{"formula": "(0001) phenacite-type germanium(IV) nitride surface", "case": "6.2 Å film", "xc": "PBEsol", "surface formation energy [J m-2]": 2.08}
{"formula": "Mo4S5SeTe2", "sg": "Cm", "xc": "MACE-MPA-0+D3(BJ) (machine-learned potential)", "bulk modulus B0 [GPa]": 56}
{"formula": "Al₆Co", "case": "thin (100)-oriented layer, about 9 Å thick ({310} on the underlying cubic axes), with Fe for the outermost Al", "xc": "r2SCAN+rVV10", "remark": "doubtful", "near-Fermi-level density of states (DOS, window half-width ≈ 0.2 eV) [states/eV per atom]": 0.329, "spin polarization near the Fermi level [%]": -24.52, "largest local spin magnetic moment μ_spin [μB]": 2.229}
{"formula": "barium metal-I", "xc": "PBE", "cell parameter a [Å]": 5.019, "density ρ [g/cm³]": 3.608, "average nearest-neighbour interatomic distance [Å]": 4.346, "mean nearest-neighbour (NN) distance of barium for a coordination number of 8 [Å]": 4.346, "experimental value": "a = 5.015 Å (bcc), density = 3.594 g/cm³ (at STP)"}